Calculated properties

When a C atom (in C5H15N2O3Sn; bonded to 3 H and N; one of 4 alike) of the adsorbed product of the step O-SnMe(NMe2)2* + O3 → O-Sn(NMe2)2(OOOMe)* (earlier: SnMe(NMe2)3 binds at O-H and loses NMe2 as HNMe2) on (101) surface of α-cristobalite SiO2 with a single-silanol density of 4.9 nm⁻² (coverage 0.61 × 10¹⁴ cm⁻²) is calculated with r2SCAN ΔSCF on r2SCAN+rVV10 geometries (remark: not checked against measurements; the product may have lower forms), the core-level C 1s binding-energy shift (relative to C bonded to 3 H and N in gaseous SnMe(NMe2)3) is 0.53 eV, the initial-state part of the C 1s shift (relative to C bonded to 3 H and N in gaseous SnMe(NMe2)3) is 1.12 eV and the final-state (screening) part of the C 1s shift (relative to C bonded to 3 H and N in gaseous SnMe(NMe2)3) is -0.59 eV.
When a C atom (bonded to 2 H and 2 C; one of 2 alike) of intact adsorbed Ru(EtCp)2 on fluorinated (001) surface of monoclinic HfO2 with a bridging F coverage of 7.6 nm⁻² (coverage 0.95 × 10¹⁴ cm⁻²) is calculated with r2SCAN+rVV10 (remark: one of several forms of this termination; the surface is metastable, as it has a lower form), the minimum C–H bond length is 1.09 Å, the longest C–H bond length is 1.10 Å, the minimum C–C bond length is 1.49 Å, the length of the longest carbon–carbon bond is 1.52 Å and the vertical offset Δz from the highest non-H atom of the pre-adsorption surface is 3.1 Å.